DFT results

At the HSE06 level, orthorhombic AsMg3P [Cmme, #67] (-1.2% uniaxial strain along [001]) shows a theoretical bandgap energy of 1.18 eV.
At the GW (G0W0@PBE) level, A-lanthanum oxide (at 3 GPa) shows a theoretical bandgap energy of 5.43 eV. In experiments on La2O3 (P-3m1) at ambient pressure, the band gap is 5.4 eV.
At the HSE06 level, a sheet of BiSb3Se6 shows a theoretical bandgap energy of 1.04 eV.
At the vdW-DF-cx level, indium phosphide (InP) shows a theoretical bandgap energy of 0.50 eV. When it is measured, the band gap is 1.34 eV (cubic, 293 K).